{"formula": "HfSn2ZrO8", "sg": "I-4, #82", "xc": "DFT (PBE)", "density [g/cm³]": 7.517, "mean distance to the nearest neighbour [Å]": 2.028, "lattice constant a [Å]": 5.121, "lattice constant c [Å]": 10.70, "mean distance from the Hf site to its 4 nearest neighbours [Å]": 2.129}
{"formula": "SbNbF8", "sg": "C2/m", "xc": "PBE+D3(BJ)", "density [g/cm³]": 4.120, "mean distance to the nearest neighbour [Å]": 1.979, "lattice constant a [Å]": 8.983, "lattice constant b [Å]": 4.199, "lattice constant c [Å]": 8.881, "β of the conventional cell [°]": 118.1}